r2SCAN run on tetragonal Ga4Pd3Sr2Zn [P-4m2, no. 115] finished: cell volume per atom = 20.0 Å^3/atom
r2SCAN run on monoclinic AuH2LiS2 [Pm, no. 6] finished: cell volume per atom = 16.4 Å^3/atom